At the r2SCAN level, Tm3Cu4Sn4 (space group C2/m) shows a rigidity modulus of 53.0 GPa, a Young's modulus E of 134 GPa, a Poisson's ratio σ of 0.26, a density ρ of 9.36 g/cc, a bulk modulus B of 93.4 GPa and an elastic anisotropy index Aᵁ of 0.18.